Benchmark for ErAgTe2 (P-421m)

### Density
| source | value | notes |
|---|---|---|
| HSE06+D3 | 8.1 g/cm³ | calculated |
| HSE | 7.53 g/cm³ | calculated |
| r2SCAN+rVV10 | 7.71 g/cm³ | calculated |
| GGA-PBEsol | 7.789 g/cm³ | calculated |
| lab | 7.6 g/cm³ | tetragonal, AgGdTe2 type, single crystal, X-ray |